We ran r2SCAN on In₇As₄Sb₃ (space group P1) and found that its cell parameter a is 6.313 Å, its b lattice parameter is 7.707 Å and its c-axis lattice parameter is 9.972 Å.